Task: estimate the r2SCAN+rVV10 result for an isolated P adatom on single-layer WSe2.
Answer: nearest-neighbor Se distance at the lowest-energy site 2.18 Å, perpendicular height over the clean surface's highest atom, in the most favorable site 2.12 Å, Bader charge at the most stable site 0.02 e and abs(ms) of the adatom from Hirshfeld partitioning, lowest-energy adsorption site 0.80 Bohr magnetons